{"formula": "Si", "case": "complex formed by substitutional Pt and substitutional Sn (Pt_Si–Sn_Si), total magnetic moment 0 μB for q = +2 and 1 μB for q = +1", "xc": "HISS", "remark": "such values missed their lab check", "vertical emission energy if radiative (electron capture at charge +2) [eV]": 1.16, "vertical photoionization energy (hole release from charge +2) [eV]": 0.26}
{"formula": "gas-phase dissociative electron attachment e⁻ + Ru(acac)2(CO) → Ru(acac)(CO)⁻ + acac", "case": "acac: acetylacetonato", "xc": "ωB97M-V//ωB97X-D3(BJ)", "remark": "not checked against measurements; a ground state's spin is unsure", "thermochemical threshold energy at 0 K [eV]": 2.60}
{"formula": "Si dangling bond (backed by two Si and one Ge) with added H near the interface of HfO2/SiO2 on Si0.5Ge0.5(001) strained to Si", "case": "0.6 Å into Si0.5Ge0.5 from interface 1 (top (001) face of Si0.5Ge0.5, in contact with SiO2)", "xc": "r²SCAN", "remark": "one site in one model; a lower structure may be missing; the same calculation in HSE06 missed its lab check", "binding energy (positive if bound) relative to a free H atom (charge 0 before and after) [eV]": 3.46, "binding energy (positive if bound) relative to a free H atom (Fermi level at the VBM of Si0.5Ge0.5) [eV]": 3.46, "binding energy (positive if bound) relative to a free H atom (Fermi level at mid-gap of Si0.5Ge0.5) [eV]": 3.35, "binding energy (positive if bound) relative to a free H atom (Fermi level at the CBM of Si0.5Ge0.5) [eV]": 3.14}
{"formula": "an O vacancy holding one H in amorphous In-Zn oxide (In:Zn = 1:5)", "case": "17 sampled sites that can trap electrons, Fermi level at the conduction band minimum", "xc": "HSE06 (relaxed in HSE06)", "remark": "a learned potential made the glass; not checked against measurements", "share of sites whose stable charge is +1 [%]": 100}
{"formula": "Si2_ads on molybdenum (321)", "xc": "r²SCAN+rVV10//rev-vdW-DF2", "remark": "the same calculation in rev-vdW-DF2 missed its lab check; an adsorbate's atoms are at most weakly bonded to each other", "formation energy (against SiH4(g) and H2(g)) [eV]": -3.65}
{"formula": "the aqueous cleavage of the Si-O bond of Si(OSiH3)2(NH2)-OSiH3 (a cluster model of silicon oxynitride) by HF2⁻", "case": "3 further explicit waters, etchant at 1 mol/L, associative path", "xc": "LC-ωPBE-D3(BJ)/SMD//B3LYP-D4", "remark": "this method missed its lab check", "Gibbs energy of the reactant complex relative to the separated reactants (25 °C) [kJ/mol]": 39.6, "Gibbs energy of the first intermediate relative to the separated reactants (adduct, 25 °C) [kJ/mol]": -18.6, "Gibbs energy of the second transition state relative to the separated reactants (Si-F forms, 25 °C) [kJ/mol]": 16.5, "Gibbs energy of the second intermediate relative to the separated reactants (adduct, 25 °C) [kJ/mol]": -32.5, "Gibbs energy of the third transition state relative to the separated reactants (Si-O breaks, 25 °C) [kJ/mol]": 43.0, "Gibbs energy of the product complex relative to the separated reactants (25 °C) [kJ/mol]": -10.1}
{"formula": "the aqueous equilibrium [CoF2(H2O)4]⁺ ⇌ [CoF2(OH)(H2O)3] + H⁺", "xc": "ωB97M-V/SMD//B3LYP-D4 with 12 explicit outer waters", "remark": "this method missed its lab check; the method's mean absolute error on like measurements is 1.6 log units", "pKa at 25 °C": 3.1, "standard Gibbs energy of reaction at 25 °C [kJ/mol]": 17.9}
{"formula": "the reaction Ta(NH2)F4* → Ta(NH)F4* + H* on N-terminated ε-TaN(10-11)", "xc": "rev-vdW-DF2", "remark": "this method puts whole depositions too far uphill", "reaction energy (each species adsorbed separately) [eV]": -0.95}